First-principles data

Calculations on W5As4 [I4/m, #87] with PBEsol yield a bulk modulus of 186 GPa.

With r2SCAN+U, we obtain for K2FeSi3O9 [P-1, #2] a bulk modulus of 77 GPa.

Calculations on PtRuTe4 [P2_1/c, #14] with r2SCAN+rVV10 yield a bulk modulus of 111 GPa.

With r²SCAN, we obtain for CuAlMo2O8 [P-1, #2] a bulk modulus of 22 GPa.